formula; symmetry; system; theory; remark; result
ordered Hf0.5Zr0.5O2; Pc; nitrogen on the oxygen site, polar orthorhombic phase, Hf and Zr in alternate (001) planes, charge 0, spin 1/2, on the O site with 2 Hf and 1 Zr at a mean 2.11 Å, about C1 symmetry, nucleus: N with 2 Hf at 2.10 to 2.18 Å and 1 Zr at 2.20 Å, part of the defect and with the most spin; DD-PBE0 on HSE06 geometries; this charge is never the stable one; "isotropic ¹⁴N hyperfine coupling a 17.5 MHz; axial ¹⁴N hyperfine coupling b (A∥ = a + 2b) 36.6 MHz; quadrupole coupling eQVzz/h of ¹⁴N 6.05 MHz; net spin on the atom (in its Voronoi cell) 0.832 electrons"
amorphous In-Ga-Zn oxide (In:Ga:Zn = 1:2:1); -; "O atom (bonded to 1 Ga and 3 Zn; 2.78 Å from the defect) at interstitial H (charge -1; as H on metal; nearest metals Zn at 1.7 Å, In at 2.0 Å, In at 2.6 Å, Zn at 3.0 Å and Ga at 3.1 Å)"; LAK on r2SCAN geometries; "such values missed their lab check; a learned potential made the glass; usually not the lowest form at this charge; the sign means little, as η is near 1"; quadrupole coupling C_Q of ¹⁷O 1.79 MHz
reaction Ru(Cp)* → Ru* + (Cp)* on Ru(10-15); -; -; r2SCAN+rVV10//rev-vdW-DF2; this method puts whole depositions too far uphill; reaction energy (each species adsorbed separately) 0.33 eV
Mo3B2; P4/mbm; single-crystalline, (100) top surface, I ∥ [001], specularity parameter p = 0 at all surfaces; r2SCAN + a Boltzmann size-effect model; "not checked against measurements; its bulk resistivity comes from a calculation that missed its lab check"; "thin-film resistivity at 295 K (5 nm thick) 39.8 μΩ cm; thin-film resistivity at 295 K (10 nm thick) 33.4 μΩ cm; thin-film resistivity at 295 K (20 nm thick) 30.2 μΩ cm"
silicon dangling bond back-bonded to three oxygen atoms near the interface of SiO2 with Si0.5Ge0.5(001) coherently strained to Si; -; 3.6 Å into the amorphous SiO2 from interface 2, total charge 0, reaction: Si• + H2O → Si-OH + H; r2SCAN meta-GGA; "one path at one site in one model; an end point may not be fully relaxed; the path dips below its start; not checked against measurements"; energy of the initial state relative to the neutral dangling bond alone and H2O in the gas -0.33 eV
bare GaAs (110) substrate; -; "surface Ga atom (bonded to 3 As, and to O of the adsorbate; 0.5 Å below the adsorbate-free surface's top heavy atom) beside intact adsorbed EtOH, at a coverage of 0.74/nm²"; r2SCAN+rVV10; -; "shortest bond length Ga-As 2.43 Å; longest bond length Ga-As 2.45 Å; bond length Ga-O (to the adsorbate) 2.08 Å"
gaseous LaMe2(OH)⁺; -; doublet, cation of: hydroxodimethyllanthanum; ωB97X-D3(BJ); -; "highest Hirshfeld spin population on one methyl ligand 0.86; Hirshfeld spin population on the hydroxo ligand 0.00"
amorphous HfO2 with 6.7 OH per nm²; -; "reaction [C4H4N]* + Hf(NMe2)4 → NMe2* + [C4H4N]Hf(NMe2)3 (Hf(NMe2)4 = tetrakis(dimethylamido)hafnium) at a full inhibitor layer of pyrrole (bound by pyrrole + OH* → C4H4N* + H2O; 3.3 per nm²), less one molecule per cell,, 1.19 nm² cell, gas at 10 Pa"; transition-state theory on rev-vdW-DF2//r2SCAN+rVV10; "not checked against measurements; from a constrained structure, not a true saddle; one patch of a glass that a learned potential made; the products lie above the transition state; with estimated vibrations"; log10 of the rate constant of the reaction from the adsorbed state in s⁻¹ (250 °C) 0.2